InBP₂ in #187 by rVV10 -> average Fermi velocity 2.966 10⁵ m/s
Ce2TeS in P4/mmm, +1% biaxial strain in the (100) plane by RPBE+D3 -> average Fermi velocity 0.967 10⁵ m/s, maximum local spin moment 0.779 Bohr magnetons
L12 Au₃Cu, +1% biaxial strain in the (001) plane by PBEsol+D3(BJ) -> average Fermi velocity 9.049 10⁵ m/s, energy relative to the unstrained structure 0.951 meV atom⁻¹, mean in-plane normal stress in the tension-positive convention 1.147 GPa
barium monosilicide in #63 by DFT (r2SCAN) (remark: doubtful) -> average Fermi velocity 2.962 10⁵ m/s